formula	space group	functional	remark	cell volume per atom [A^3/atom]
Cu1 Sb2 Yb1	P4/nmm, No. 129	PBEsol	-	21.7
Ge1 Li2 Ra1 Se3 Te1	Cm, No. 8	PBEsol	-	27.4
Cd1 Mg1 S2	R3m, No. 160	SevenNet-0 (machine-learned potential)	-	24.7
Ba1 Ga2 Pt2 Sr1	P-3m1, No. 164	PBEsol	-	24.4
Ag1 Al8 Cu2 Ni3	Pm, No. 6	EAM (force field)	doubtful: it relaxed to a cell whose proportions differ from the given one's by over 8%	14.9
PtAgBi2	P-3m1	PET-OMat-S (machine-learned potential)	-	25.3
Co2Pt2NiAl5	Amm2	PBEsol	-	12.7
Co1 P1 Te1	Pmn21, No. 31	PET-OMat-S (machine-learned potential)	-	17.2
GaAlBSb3	Imm2	LDA	-	24.5
Zn2CdIn3P3Se3	Cm	PBEsol	-	24.9
In1 O8 Sc1 W2	P-3m1, No. 164	LDA+U	-	16.7
Fe3 Pd2 Rh1	Cmmm, No. 65	PBEsol	-	13.1